Computed values

We ran DFT-r2SCAN on MnNi2CdSb2 (I-42d, #122) and found that its mass density is 7.99 g/cc, its signed distance to the hull of all other phases (positive above) is 43 meV/atom, its E_coh per atom is 3.35 eV atom⁻¹ and its Fermi-level density of states is 0.42 per eV per atom.
We ran DFT-r2SCAN on Ca7Mn16BeAs16 (Cm, #8) and found that its net magnetization is 0.0 μB/atom.
When Mn7Si2B6 (Cmmm, #65) is calculated with DFT-r2SCAN (remark: the magnetic order is undecided), the largest atom-resolved magnetic moment is 2.27 Bohr magnetons, the spontaneous magnetization is 0.92 T, the spin polarization ratio at the Fermi energy (absolute value) is 4 % and the min(E_non-FM) − EFM is -10 meV per magnetic atom.
We ran DFT-r2SCAN on Cs2RuIr3SiAs3 (P1, #1) and found that its modulus of rigidity is 34 GPa and its E is 84 GPa.
We ran RPBE on PdPtIn2 (Fm-3m, #225) (compare: mixture) and found that its RPBE equilibrium volume is 18.63 Å3/atom and its formation energy computed using the RPBE functional is -0.431 eV atom⁻¹.
When Ga2P2HCl (Pmn21, #31) is calculated with r2SCAN+rVV10, the atomic volume is 20 Å3/atom.
We ran r2SCAN, against HSE06's band edges on interstitial H in half-Heusler TiIrSb (F-43m) and found that its position of the defect's donor level below E_CBM is 0.33 eV, its energy of the defect's acceptor level (E_VBM = 0) is 1.36 eV and its trap depth of the deepest defect level, relative to the nearest band edge is 0.33 eV.
When a (01-12)-oriented Zr2WOs3 surface (R-3m, #166) is calculated with DFT-r2SCAN, the workfunction is 4.2 eV.
When a (110)-oriented Li2CdSnS4 surface (Pmn21, #31) is calculated with DFT-r2SCAN, the surface formation energy is 0.3 J/m^2.
We ran DFT-HSE06 on BiZnF7 (Pmma) and found that its computed energy band gap is 3.2 eV.
When the Li_Be defect in ZnBeS2 (Pna21, #33) is calculated with r2SCAN+rVV10, against HSE06's band edges, the energy of the defect's acceptor level (E_VBM = 0) is 0.49 eV and the trap depth of the deepest defect level, relative to the nearest band edge is 0.49 eV.
We ran DFT-r2SCAN on titanium disilicide (Cmmm, #65) and found that its net magnetization is 0.0 μB/atom.